DFT results

RPBE on r2SCAN geometries run on reconstructed clean monoclinic HfO2(001) in which each replaced O then gave way to 2 Br, at 2.8 per nm², recoil ejection of HfBr2 from the surface, whole HfBr2 group kicked away from the surface along its normal, ligands shared with neighbours included, 3 Hf-O and 2 Br-Hf surface bonds, Hf 2.47 Å below the topmost atom, 1.06 nm² slab cell at 0 K (remark: not checked against measurements) finished: energy cost of removing a neutral HfBr2 group with both fragment and surface held rigid = 12.54 eV